Within r2SCAN+U, Ac2NiCoO6 [P2_1/c] is found to have a V/N of 12.2 A^3/atom.
Within r2SCAN+rVV10, Ag2TeS3 [Cc] is found to have a magnetic moment per atom of 0.00 μB per atom.